r2SCAN+rVV10 gives Ni$_{3}$CrO$_{4}$(SO$_{4}$)$_{2}$ (P-1, #2) an atomic volume of 11 A^3/atom.
r2SCAN predicts that Hf5Ru8In5 (Cmmm) has an atomic volume of 17 A^3/atom.